Calculated properties

Task: estimate the WC result for Mn2FeNi intermetallic (space group P4/mmm) (remark: doubtful: it includes the strain energy of another functional's geometry).
Answer: energy of formation 0.11 eV per atom